Calculated properties

Si–O bond cleavage in Si(OH)F$_{2}$-OSiH$_{3}$ (a cluster model of SiO$_{2}$) by F⁻ in aqueous solution, 1 further explicit water, etchant at 1 mol/L, associative path | ωB97M-V/SMD//B3LYP-D4 (remark: this method missed its lab check; with so few waters the separated reactants lie too high, so the etchant seems too reactive) | Gibbs free energy of association of the separated reactants into the reactant complex at 25 °C -22.4 kJ/mol | Gibbs free energy of the first transition state (Si-F bond formation) relative to the separated reactants at 25 °C -10.1 kJ/mol | Gibbs free energy of the intermediate (adduct) relative to the separated reactants at 25 °C -56.4 kJ/mol | free-energy change from the separated reactants to the second transition state (Si–O bond scission accompanied by hydrogen transfer) at 25 °C 24.3 kJ/mol | relative Gibbs energy of the post-reaction complex (25 °C, separated reactants as zero) -47.2 kJ/mol
free pair of neutral bromine and strontium atoms, lowest-energy electronic solution found | scalar-relativistic r2SCAN | relative energy E$_{rel}$ of the second-lowest vs. the lowest electronic configuration found at 1.3 Å 0.15 eV | relative energy E$_{rel}$ of the second-lowest vs. the lowest electronic configuration found at 1.4 Å 0.13 eV